{"compound": "monoclinic Ba2YMg2Bi4", "space_group": "#12", "method": "r²SCAN+rVV10", "mean interband ε″ (800–2500 nm)": 3.3}
{"compound": "rhombohedral La4AgZn2Al", "space_group": "#166", "method": "r²SCAN", "average volume per atom [Å³/atom]": 27.2}
{"compound": "triclinic BaAgPdF6", "space_group": "#1", "method": "r²SCAN", "elastic tensor component C44 [GPa]": 22.0, "elastic tensor component C55 [GPa]": 20.4, "elastic tensor component C66 [GPa]": 19.1, "elastic tensor component C14 [GPa]": 2.3, "elastic tensor component C15 [GPa]": 2.6, "elastic tensor component C16 [GPa]": -1.2}
{"compound": "monoclinic Ba2Sn2Ge", "space_group": "#12", "method": "r²SCAN", "main component Vzz of the EFG tensor at Ge [×10²¹ V/m²]": -6.54, "electric field gradient asymmetry η at the germanium nucleus": 0.15, "magnitude of CQ(Ge) [MHz]": 31.0, "highest NQR transition frequency for Ge [MHz]": 5.16}
{"compound": "triclinic C9H11ClN4", "space_group": "#2", "method": "r²SCAN+rVV10", "B/G ratio": 2.69, "vl [km/s]": 3.34, "transverse sound velocity [km/s]": 1.67, "average elastic wave velocity vm [km/s]": 1.87, "θD [K]": 261, "glass limit of κ_lat [W/m-K]": 0.82}
{"compound": "cubic CoSbTe", "space_group": "#198", "method": "r²SCAN", "Co 3d electron count per atom (filled states)": 8.0, "occupied Co 3d band center relative to the valence band maximum [eV]": -1.32, "Sb 5s electron count per atom (filled states)": 1.7, "occupied Sb 5s band center relative to the valence band maximum [eV]": -8.93, "Sb 5p electron count per atom (filled states)": 3.3, "occupied Sb 5p band center relative to the valence band maximum [eV]": -2.96}
{"compound": "tetragonal AcTl2O", "space_group": "#129", "method": "r²SCAN+rVV10", "Fermi-level density of states g(EF) in the presence of SOC [per eV per atom]": 0.24}
{"compound": "YAB (yttrium aluminium borate)", "space_group": "#155", "method": "r²SCAN", "shear modulus μ [GPa]": 91.6, "modulus of elasticity in tension [GPa]": 239, "negative ratio of transverse to axial strain": 0.31, "calculated density [g/cm³]": 3.74, "bulk modulus B [GPa]": 196, "Ranganathan–Ostoja-Starzewski anisotropy index": 0.79, "observed": "density = 3.72 g/cm³ (huntite type, single crystal)"}
{"compound": "monoclinic K3Pu2SbTe6", "space_group": "#12", "method": "r²SCAN+rVV10", "net spin moment [μB per atom]": 0.00}
{"compound": "K2MnRh2S6", "space_group": "C2/m", "method": "r²SCAN", "average Bader volume of K [Å³]": 21.2, "average Bader volume of Mn [Å³]": 9.4, "average Bader volume of Rh [Å³]": 14.2, "average Bader volume of S [Å³]": 25.1}
{"compound": "rhombohedral ScTi4S8", "space_group": "#166", "method": "r²SCAN", "C_abs/V of a small sphere in water (400–700 nm) [μm²/μm³]": 17, "C_abs/V of a small sphere in water (700–1350 nm) [μm²/μm³]": 7.7}
{"compound": "monoclinic Sr2CaAl2Sb4", "space_group": "#12", "method": "r²SCAN+rVV10", "CIELAB lightness": 69, "color coordinate a*": 1, "colour coordinate b*": -3, "CIELAB chroma C*": 3}
{"compound": "MnAlTe4", "space_group": "P2/m", "method": "r²SCAN+rVV10", "average Bader volume of Mn [Å³]": 12.3, "average Bader volume of Al [Å³]": 7.3, "average Bader volume of Te [Å³]": 35.3}
{"compound": "monoclinic RhAs4", "space_group": "#14", "method": "r²SCAN", "mean Bader charge on rhodium atoms [e]": -0.09, "mean Bader charge on arsenic atoms [e]": 0.02}
{"compound": "BaMgPdGa", "space_group": "R3m", "method": "r²SCAN", "magnitude of CQ(Mg) [MHz]": 14.1, "highest NQR transition frequency for Mg [MHz]": 4.24, "main component Vzz of the EFG tensor at Pd [×10²¹ V/m²]": 4.77, "electric field gradient asymmetry η at the palladium nucleus": 0.00, "magnitude of CQ(Pd) [MHz]": 76.2, "highest NQR transition frequency for Pd [MHz]": 22.8}
{"compound": "tetragonal PrIr2Ge2", "space_group": "#129", "method": "r²SCAN", "remark": "metallic, and in good metals electrons carry most of the heat", "B/G ratio": 2.83, "vl [km/s]": 4.51, "transverse sound velocity [km/s]": 2.21, "average elastic wave velocity vm [km/s]": 2.48, "θD [K]": 280, "glass limit of κ_lat [W/m-K]": 0.71}